Q: What does r2SCAN give for Sc$_{3}$PuS$_{4}$ in R$\bar{3}$m?
A: The ΔE$_{f}$ is -2.12 eV/atom.

Q: What does r2SCAN give for HoCoGa in Pnma?
A: The N(E$_{F}$) is 0.61 per eV per atom.